First-principles data

1. H-covered Si(001)-2×1, strained by −1.5% in its plane, reaction H* + H* → H2(g) (recombinative desorption) at neighbouring atoms of two dimers in one row (Si-H and Si-H), 2.29 nm² cell: transition-state theory on r²SCAN+rVV10 (remark: this method missed its lab check on barriers) base-10 logarithm of the barrier-crossing rate constant in s⁻¹ at 400 °C -3.1, base-10 logarithm of the barrier-crossing rate constant in s⁻¹ at 600 °C 0.9, base-10 logarithm of the barrier-crossing rate constant in s⁻¹ at 800 °C 3.4, base-10 logarithm of the barrier-crossing rate constant in s⁻¹ at 1000 °C 5.2